At the PBEsol level, HoSI in Pmmn shows a largest spin moment on one atom of 3.743 μB.